When the (11-20) Cd2AsCl surface (space group P3m1) (4.4 Å film) is calculated with r²SCAN+D3(BJ), the electron affinity χ is 3.63 eV.